Simulation summary

| crystal | space group | case | lab value | theory | result |
|---|---|---|---|---|---|
| 10H-SiC | P3m1 | at 15 GPa | SiC (cubic, F-43m) at ambient pressure: smallest direct gap = 6.0 eV (300 K) | GLLB-SC | calculated smallest direct gap 4.449 eV |
| HfSeTe | - | free-standing 2D crystal, strained +1.2% along both in-plane axes | - | HSE03 | ionization potential 5.08 eV |